Simulation summary

formula & symmetry & functional & density of states within about 0.2 eV of the Fermi energy [states/eV per atom] & Drude plasma energy ħω_p averaged over directions [eV] & directionally averaged resistivity–mean free path product [10⁻¹⁶ Ω m²] \\
\hline
Mg$_3$GaN & Pm$\bar{3}$m & r²SCAN & 0.284 & 5.013 & 15.09 \\